Crystal; Space group; System; Theory; Remark; Density of states N(E) averaged over approximately EF ± 0.2 eV [states/eV per atom]
Mg4Pt2PdAu; R-3m; (10-10) surface, 3.9 Å film; r2SCAN; doubtful; 0.327